Calculated properties

clean Pt(111), one impact of a neutral 14.3 eV Xe atom, θ_i = 45° from the normal, impact parameters b_1 = 1.53 Å and b_2 = 1.54 Å (both top-layer Pt), T_s = 0 K, depth = 0 at the topmost host atom, negative above | r²SCAN molecular dynamics (remark: one trajectory, not a mean) | instantaneous penetration depth of the projectile at 1.3 fs -4.37 Å | instantaneous penetration depth of the projectile at 16.5 fs -3.87 Å | instantaneous penetration depth of the projectile at 30.6 fs -3.41 Å | instantaneous penetration depth of the projectile at 44.8 fs -2.95 Å | instantaneous penetration depth of the projectile at 59 fs -2.49 Å | instantaneous penetration depth of the projectile at 73.6 fs -2.05 Å
bare monoclinic HfO2(-111), one impact of a neutral 75 eV Ar atom, incident along the normal, aimed at a point 0.1 Å from the highest Hf atom, on a line that passes 1.69 Å from O at the top and 0.10 Å from Hf 0.9 Å below the top, slab at 0 K, depths below the host's highest atom, negative above it | r²SCAN molecular dynamics (remark: the pseudopotentials make the closest collision's repulsion too high; one trajectory, not a mean) | instantaneous penetration depth of the projectile at 20.8 fs -0.31 Å | instantaneous penetration depth of the projectile at 27.3 fs -0.97 Å | instantaneous penetration depth of the projectile at 32.6 fs -1.61 Å | instantaneous penetration depth of the projectile at 37.8 fs -2.26 Å | instantaneous penetration depth of the projectile at 43 fs -2.90 Å
(100)-oriented Si slab with a 2×1 reconstruction and every dimer atom singly terminated by H, one impact of a neutral 50 eV Ar atom, incident along the normal, on a line that passes 1.92 Å from Si 1.2 Å below the top and 0.14 Å from Si 2.5 Å below the top, slab at 0 K, depths below the host's highest atom, negative above it | r²SCAN molecular dynamics (remark: the slab is thin for this impact; one trajectory, not a mean) | instantaneous penetration depth of the projectile at 27 fs 1.16 Å | instantaneous penetration depth of the projectile at 28.2 fs 1.28 Å | instantaneous penetration depth of the projectile at 122.5 fs 2.83 Å | instantaneous penetration depth of the projectile at 247.9 fs 3.39 Å | instantaneous penetration depth of the projectile at 373.3 fs 3.66 Å | instantaneous penetration depth of the projectile at 498.7 fs 3.31 Å
clean W(100), one impact of a neutral 25 eV He atom, incident along the normal, on a line that passes 0.19 Å from W 1.5 Å below the top and 0.21 Å from W 4.7 Å below the top, slab at 0 K, depths below the host's highest atom, negative above it | r²SCAN molecular dynamics (remark: one trajectory, not a mean) | instantaneous penetration depth of the projectile at 0.4 fs -2.82 Å | instantaneous penetration depth of the projectile at 2.3 fs -2.17 Å | instantaneous penetration depth of the projectile at 4.1 fs -1.52 Å | instantaneous penetration depth of the projectile at 6.1 fs -0.87 Å | instantaneous penetration depth of the projectile at 8.1 fs -0.23 Å | instantaneous penetration depth of the projectile at 10.3 fs 0.41 Å
(0001)-oriented graphite, one impact of a neutral 14 eV Ar atom, θ_i = 45° from the normal, impact parameters b_1 = 1.90 Å and b_2 = 0.92 Å (both top-layer C), T_s = 0 K, depth = 0 at the topmost host atom, negative above | r²SCAN molecular dynamics (remark: one trajectory, not a mean) | instantaneous penetration depth of the projectile at 58.6 fs -1.80 Å | instantaneous penetration depth of the projectile at 70.8 fs -2.09 Å | instantaneous penetration depth of the projectile at 82.8 fs -2.42 Å | instantaneous penetration depth of the projectile at 94.8 fs -2.76 Å | instantaneous penetration depth of the projectile at 106.8 fs -3.11 Å